## OH on hexagonal La2O3(0001) after fluorination, bearing 15.0 F per square nanometre, coverage 0.83 × 10¹⁴ cm⁻², molecular state
r²SCAN+rVV10 results
remark: not checked against measurements; one of several forms of this termination; the surface is metastable, as it has a lower form; a bond of the surface opens
adsorption energy (negative if bound): -1.64 eV

## O3 adsorbed on α-Al2O3(1-102) fluorinated to 8.2 terminal (μ1) F and 8.2 bridging F per nm², coverage 0.82 × 10¹⁴ cm⁻², molecular state
ωB97M-V//r²SCAN+rVV10 results
remark: not checked against measurements; the surface is metastable, as it has a lower form; a bond of the surface opens
adsorption energy (negative if bound): -0.93 eV

## MoCp2Cl2 adsorbed on Mo(110) precovered with 24.0 B per nm², cell cross-section 1.75 nm^2
RPBE//rev-vdW-DF2 results
remark: the same calculation in rev-vdW-DF2 missed its lab check on clean surfaces; the search may have missed a lower arrangement of the layer
adsorption energy (negative if bound): -0.65 eV

## CH3N(CH3)CHCH2 adsorbed on Al-terminated Ni2Al3(10-11)
RPBE//rev-vdW-DF2 results
remark: the same calculation in rev-vdW-DF2 missed its lab check
adsorption energy (negative if bound): -1.12 eV
formation energy (against CH4(g), NH3(g) and H2(g)): 3.93 eV